CCSD(T)//PBE0-D3(BJ) gives the gas-phase reaction AlH3 → AlH2 + H (remark: not checked against measurements) a 298 K enthalpy of reaction of 354.6 kJ mol⁻¹.
PBE0-D3(BJ)//ωB97X-D3(BJ) predicts that the gas-phase protolysis Si(CH3)3(N(CH3)2) + HCl → SiCl(CH3)2(N(CH3)2) + CH4 has a H(products) − H(reactants) at 298 K of -122.1 kJ mol⁻¹.
PW6B95-D3(BJ)//ωB97X-D3(BJ) gives the gas-phase reaction Ru(dmbd)(CO)2 + Si(NH2)4 → RuH(NHSi(NH2)3)(dmbd)(CO)2 (second reactant: a molecular model of an amino group; surface modeled: silicon nitride; dmbd: 2,3-dimethylbutadiene) (remark: not checked against measurements; the pair has a much lower bound form, so the molecule may stay on the site instead; the new group bends back onto the metal, which a surface may not allow; the path may end in a higher isomer of the product) a H(products) − H(reactants) at 298 K of 9.5 kJ mol⁻¹.
r2SCAN-D4//ωB97X-D3(BJ) gives the gas-phase reaction MoCl5 + cyclo[CH2SiH2CH2SiH2] → Mo(CH2SiH2CH2SiH2Cl)Cl4 (second reactant: a molecular model of a carbosilane ring of two Si; surface modeled: a low-k organosilicate) (remark: not checked against measurements) a H(products) − H(reactants) at 298 K of -113.0 kJ mol⁻¹.
r2SCAN-D4//PBE0-D3(BJ) predicts that the gas-phase reaction IrCl(CO)2 + H2 → IrH(CO)2 + HCl (remark: not checked against measurements) has a molar enthalpy of reaction, Δ_rH_m, at 298 K of 114.4 kJ mol⁻¹.
PW6B95-D3(BJ)//ωB97X-D3(BJ) predicts that the gas-phase protolysis ZrF4 + N2H4 → Zr(NH2NH)F3 + HF (remark: the same calculation in ωB97M-V missed its lab check on transition metals' reaction enthalpies) has a H(products) − H(reactants) at 298 K of 57.6 kJ mol⁻¹.
RPBE//PBE0-D3(BJ) gives the gas-phase reaction BH2OC(CH3)(CHC(CH3)(O)) → BHOC(CH3)(CHC(CH3)(O)) + H (remark: not checked against measurements) a 298 K enthalpy of reaction of 230.5 kJ mol⁻¹.
PBE0-D3(BJ) predicts that the gas-phase reaction SiH3(vinyl) → SiH2 + C2H4 (remark: not checked against measurements) has a molar enthalpy of reaction, Δ_rH_m, at 298 K of 240.3 kJ mol⁻¹ and a reaction entropy at a temperature of 298 K and a pressure of 1 bar of 140 J/(mol K).
PBE0-D3(BJ)//ωB97X-D3(BJ) gives the gas-phase protolysis Hf(N(CH3)2)4 + HCl → Hf(N(CH3)2)3Cl + HN(CH3)2 (remark: the same calculation in ωB97M-V missed its lab check on transition metals' reaction enthalpies) a H(products) − H(reactants) at 298 K of -117.4 kJ mol⁻¹.
r2SCAN-D4//ωB97X-D3(BJ) predicts that the gas-phase reaction Mo(CO)5 + C6H5OH → MoH(OC6H5)(CO)5 (second reactant: a molecular model of a phenolic hydroxyl; surface modeled: an oxidised carbon mask, or a resist) (remark: not checked against measurements; the product's new H bridges the metal and a ligand's carbon) has a H(products) − H(reactants) at 298 K of 24.8 kJ mol⁻¹.
CCSD(T)//PBE0-D3(BJ) predicts that the gas-phase reaction Ge(OiPr)2 → GeH(OiPr) + Me2CO (remark: not checked against measurements) has a molar enthalpy of reaction, Δ_rH_m, at 298 K of 159.3 kJ mol⁻¹.
PBE0-D3(BJ)//ωB97X-D3(BJ) predicts that the gas-phase ligand exchange WOCl4 + Al(N(CH3)2)3 → WO(N(CH3)2)Cl3 + Al(N(CH3)2)2Cl (remark: not checked against measurements) has a H(products) − H(reactants) at 298 K of -108.9 kJ mol⁻¹.
ωB97M-V//PBE0-D3(BJ) gives the gas-phase reaction SiH2Me2 + NH3 → SiH2Me(NH2) + CH4 a molar enthalpy of reaction, Δ_rH_m, at 298 K of -51.5 kJ mol⁻¹, a ΔG (298 K, 1 bar) of -53 kJ mol⁻¹, a ΔG (500 K, 1 bar) of -54 kJ mol⁻¹ and a ΔG (700 K, 1 bar) of -54 kJ mol⁻¹.
ωB97M-V//PBE0-D3(BJ) predicts that the gas-phase reaction RuO4 → RuO3 + O (remark: not checked against measurements; unsure, as CCSD(T) disagrees) has a 298 K enthalpy of reaction of 323.3 kJ mol⁻¹.
PW6B95-D3(BJ)//ωB97X-D3(BJ) predicts that the gas-phase protolysis TiCl4 + HI → TiCl3I + HCl (remark: the same calculation in ωB97M-V missed its lab check on transition metals' reaction enthalpies) has a H(products) − H(reactants) at 298 K of 7.7 kJ mol⁻¹.
r2SCAN-D4//PBE0-D3(BJ) gives the gas-phase reaction B(nPr)3 → BH(nPr)2 + propene (remark: not checked against measurements) a molar enthalpy of reaction, Δ_rH_m, at 298 K of 125.0 kJ mol⁻¹.
r2SCAN-D4//ωB97X-D3(BJ) predicts that the gas-phase abstraction reaction of WOCl4 with SiH3 to give WOCl3 and SiH3Cl (remark: the same calculation in ωB97M-V missed its lab check on transition metals' reaction enthalpies; strong spin-orbit coupling is left out) has a H(products) − H(reactants) at 298 K of -137.0 kJ mol⁻¹.
ωB97M-V//ωB97X-D3(BJ) predicts that the bimolecular oxidative-addition reaction between Co(CO)2(NO)(g) and NH3(g) producing CoH(NH2)(CO)2(NO)(g) (remark: this method missed its lab check on transition metals' reaction enthalpies; spin-contaminated; a species has a lower, rearranged form; the path may end in a higher isomer of the product) has a H(products) − H(reactants) at 298 K of 90.7 kJ mol⁻¹, a molar Gibbs energy change on reaction at 100 °C and a pressure of 1 bar of 144.1 kJ mol⁻¹, a molar Gibbs energy change on reaction at 200 °C and a pressure of 1 bar of 158.2 kJ mol⁻¹, a molar Gibbs energy change on reaction at 300 °C and a pressure of 1 bar of 171.9 kJ mol⁻¹ and a molar Gibbs energy change on reaction at 400 °C and a pressure of 1 bar of 185.3 kJ mol⁻¹.
r2SCAN+rVV10//PBE0-D3(BJ) predicts that the gas-phase reaction Al(CH3CH(CH2)CH3)3 → Al(CH3CH(CH2)CH3)2(CH3CHCH2) + CH3 (remark: not checked against measurements) has a 298 K enthalpy of reaction of 283.4 kJ mol⁻¹.
CCSD(T)//PBE0-D3(BJ) predicts that the gas-phase reaction SiF3N(CH3)2 → SiF3NCH3 + CH3 has a 298 K enthalpy of reaction of 372.7 kJ mol⁻¹.
PBE0-D3(BJ) gives the gas-phase reaction Zr(NHiPr)(NMe2)3 → ZrH(NMe2)3 + HN=CMe2 (remark: not checked against measurements) a molar enthalpy of reaction, Δ_rH_m, at 298 K of 178.6 kJ mol⁻¹ and a reaction entropy at a temperature of 298 K and a pressure of 1 bar of 174 J/(mol K).
r2SCAN-D4//PBE0-D3(BJ) predicts that the gas-phase reaction TiCp(OtBu)3 → TiCp(OH)(OtBu)2 + Me2C=CH2 (remark: not checked against measurements) has a molar enthalpy of reaction, Δ_rH_m, at 298 K of 76.3 kJ mol⁻¹.
ωB97M-V//PBE0-D3(BJ) gives the gas-phase reaction SnH3(SMe) → SnH2 + MeSH (remark: not checked against measurements) a molar enthalpy of reaction, Δ_rH_m, at 298 K of 125.5 kJ mol⁻¹, a ΔG (298 K, 1 bar) of 82 kJ mol⁻¹, a ΔG (500 K, 1 bar) of 52 kJ mol⁻¹ and a ΔG (700 K, 1 bar) of 22 kJ mol⁻¹.
r2SCAN-D4//PBE0-D3(BJ) predicts that the gas-phase reaction NbF5 + NH3 → NbF4(NH2) + HF (remark: not checked against measurements) has a molar enthalpy of reaction, Δ_rH_m, at 298 K of 63.0 kJ mol⁻¹.